Computed values

scalar-relativistic ωB97M-V gives an isolated pair of neutral K and La atoms (lowest electronic state found, relative to the separate atoms) (remark: not checked against measurements) an interaction energy (2 Å apart) of 6.001 eV, an interaction energy (2.2 Å apart) of 2.876 eV, an interaction energy (2.4 Å apart) of 1.299 eV, an interaction energy (2.6 Å apart) of 0.505 eV, an interaction energy (2.8 Å apart) of 0.076 eV and an interaction energy (3 Å apart) of -0.180 eV.
PBEsol gives Ru (P63/mmc) (in tension along [10-10], other stresses relaxed) a true tensile stress (at 1% tensile strain) of 5.11 GPa, a true tensile stress (at 2.5% tensile strain) of 12.2 GPa, a true tensile stress (at 5% tensile strain) of 22.5 GPa, a true tensile stress (at 7.5% tensile strain) of 30.6 GPa, a true tensile stress (at 10% tensile strain) of 36.6 GPa and a true tensile stress (at 12.5% tensile strain) of 40.7 GPa.